Calculated properties

SrCo2As2 (I4/mmm), (101) surface, 11.1 Å film | PBEsol | average nearest-neighbor distance ⟨dNN⟩: 2.421 Å | film thickness measured between the outermost atomic centers: 10.05 Å | shortest interatomic distance: 2.191 Å
L12 CuNi3, (111) facet, 10.1 Å film | PBEsol | average nearest-neighbor distance ⟨dNN⟩: 2.437 Å | film thickness measured between the outermost atomic centers: 8.147 Å | shortest interatomic distance: 2.424 Å
diantimony tritelluride (R-3m), two-dimensional structure, 1 layer | PBE+D3(BJ) | average nearest-neighbor distance ⟨dNN⟩: 3.023 Å | out-of-plane distance between the outermost atoms: 7.406 Å | unit-cell edge length a: 4.234 Å
D022 NbPd3 (I4/mmm), (100) surface, 3.9 Å film | PBEsol | average nearest-neighbor distance ⟨dNN⟩: 2.603 Å | film thickness measured between the outermost atomic centers: 2.307 Å | shortest interatomic distance: 2.565 Å
N3TiZr2 (Immm), (001) facet, 14.1 Å film | PBEsol | average nearest-neighbor distance ⟨dNN⟩: 2.154 Å | film thickness measured between the outermost atomic centers: 12.35 Å | shortest interatomic distance: 2.053 Å
CdHgTe2 (P3m1), (11-20) facet, 11.5 Å film | r2SCAN | average nearest-neighbor distance ⟨dNN⟩: 2.799 Å | film thickness measured between the outermost atomic centers: 9.670 Å | shortest interatomic distance: 2.758 Å
TiWO5 (Pmn21), (100) surface, 3.8 Å film | PBEsol | average nearest-neighbor distance ⟨dNN⟩: 1.778 Å | film thickness measured between the outermost atomic centers: 2.984 Å | shortest interatomic distance: 1.725 Å
platinous sulfide (P42/mmc), (101) facet, 15.3 Å film | PBE | average nearest-neighbor distance ⟨dNN⟩: 2.303 Å | film thickness measured between the outermost atomic centers: 13.58 Å | shortest interatomic distance: 2.245 Å
Cu2Th (P6/mmm), (10-11) facet, 10.1 Å film | r2SCAN | average nearest-neighbor distance ⟨dNN⟩: 2.626 Å | film thickness measured between the outermost atomic centers: 7.757 Å | shortest interatomic distance: 2.457 Å
half-Heusler BiCoZr, (110) facet, 8.8 Å film | r2SCAN | average nearest-neighbor distance ⟨dNN⟩: 2.534 Å | film thickness measured between the outermost atomic centers: 7.101 Å | shortest interatomic distance: 2.382 Å
AuAg (R-3m), (11-20) surface, 5.8 Å film | PBE | average nearest-neighbor distance ⟨dNN⟩: 2.808 Å | film thickness measured between the outermost atomic centers: 4.318 Å | shortest interatomic distance: 2.790 Å
ZrTiSi4 (P21/m), (010) surface, 5.4 Å film | PBE | average nearest-neighbor distance ⟨dNN⟩: 2.508 Å | film thickness measured between the outermost atomic centers: 3.805 Å | shortest interatomic distance: 2.373 Å
NbVO5 (Cm), (010) surface, 3.7 Å film | r2SCAN | average nearest-neighbor distance ⟨dNN⟩: 1.736 Å | film thickness measured between the outermost atomic centers: 2.764 Å | shortest interatomic distance: 1.600 Å
In2GaS3, sheet | PBE | average nearest-neighbor distance ⟨dNN⟩: 2.469 Å | out-of-plane distance between the outermost atoms: 5.186 Å | unit-cell edge length a: 3.812 Å | b: 19.84 Å | average bond length from S to its 3 closest atoms: 2.491 Å
AgIO4 (I-42m), (110) facet, 11.1 Å film | PBE | average nearest-neighbor distance ⟨dNN⟩: 1.897 Å | film thickness measured between the outermost atomic centers: 9.947 Å | shortest interatomic distance: 1.799 Å
TiTaSi4 (Amm2), (010) surface, 3.5 Å film | PBEsol | average nearest-neighbor distance ⟨dNN⟩: 2.471 Å | film thickness measured between the outermost atomic centers: 3.276 Å | shortest interatomic distance: 2.369 Å
In2Sb4Se6Te3, sheet | r2SCAN | average nearest-neighbor distance ⟨dNN⟩: 2.811 Å | out-of-plane distance between the outermost atoms: 7.174 Å | unit-cell edge length a: 4.108 Å | b: 21.29 Å | average bond length from In to its 6 closest atoms: 2.913 Å
GeN2Sn (Ima2), (010) facet, 11.7 Å film | PBE | average nearest-neighbor distance ⟨dNN⟩: 1.941 Å | film thickness measured between the outermost atomic centers: 9.851 Å | shortest interatomic distance: 1.747 Å
AlAsMn2 (P21), (100) facet, 4.7 Å film | PBE | average nearest-neighbor distance ⟨dNN⟩: 2.477 Å | film thickness measured between the outermost atomic centers: 3.955 Å | shortest interatomic distance: 2.437 Å
C14 Laves phase Re2Zr, (10-10) facet, 9.2 Å film | PBE | average nearest-neighbor distance ⟨dNN⟩: 2.708 Å | film thickness measured between the outermost atomic centers: 7.383 Å | shortest interatomic distance: 2.536 Å
AsLiRh2 (Fm-3m), (110) facet, 6.2 Å film | r2SCAN | average nearest-neighbor distance ⟨dNN⟩: 2.486 Å | film thickness measured between the outermost atomic centers: 5.397 Å | shortest interatomic distance: 2.382 Å
C49 hafnium disilicide, (100) facet, 5.5 Å film | PBEsol | average nearest-neighbor distance ⟨dNN⟩: 2.530 Å | film thickness measured between the outermost atomic centers: 3.820 Å | shortest interatomic distance: 2.335 Å
GeSiTi (Fdd2), (010) facet, 4.3 Å film | PBEsol | average nearest-neighbor distance ⟨dNN⟩: 2.476 Å | film thickness measured between the outermost atomic centers: 2.664 Å | shortest interatomic distance: 2.459 Å
IrPd2NiGe2 (P21/m), (010) surface, 7.5 Å film | PBE | average nearest-neighbor distance ⟨dNN⟩: 2.436 Å | film thickness measured between the outermost atomic centers: 5.919 Å | shortest interatomic distance: 2.341 Å